{"compound": "Zn(bipyridine)[Pt(CN)4] at −0.4% strain", "method": "The DFT code (rVV10)", "E_bind(SO2) [kJ/mol]": 67.9, "E_bind(N2O) [kJ/mol]": 32.7, "density ρ [g/cm^3]": 1.34, "largest free sphere diameter [Å]": 4.1}